Calculated properties

Mg₃PtPd₂ (110) (P4/mmm), film thickness 12.7 Å by PBEsol -> electronic DOS in a window of about ±0.2 eV centered on the Fermi energy 0.399 states/eV per atom
NbNiB₂ (001) (Pnma), film thickness 12.2 Å by HSE12 -> electronic DOS in a window of about ±0.2 eV centered on the Fermi energy 0.322 states/eV per atom
Hf3ZrBi2P2 (P3m1), (11-20) surface, 7.6 Å film by PBEsol -> electronic DOS in a window of about ±0.2 eV centered on the Fermi energy 0.603 states/eV per atom
Mn2Hg5, (100) film, about 10 Å thick by PBEsol -> electronic DOS in a window of about ±0.2 eV centered on the Fermi energy 0.618 states/eV per atom, spin polarisation in the vicinity of the Fermi level -44.82 %, largest on-site spin moment 3.940 μ_B
ScAu₅ (101̄0) (P6̄2m), film thickness 13.0 Å by SG4 -> electronic DOS in a window of about ±0.2 eV centered on the Fermi energy 0.451 states/eV per atom
NiCuAl₂ (110) (P4/mmm), film thickness 6.1 Å by SCAN+rVV10 -> electronic DOS in a window of about ±0.2 eV centered on the Fermi energy 0.408 states/eV per atom
Ti₂CO (110) (I4₁/amd), film thickness 7.5 Å by r2SCAN -> electronic DOS in a window of about ±0.2 eV centered on the Fermi energy 0.448 states/eV per atom
TiAg₂ (101̄1) (P6/mmm), film thickness 4.5 Å by r2SCAN -> electronic DOS in a window of about ±0.2 eV centered on the Fermi energy 0.969 states/eV per atom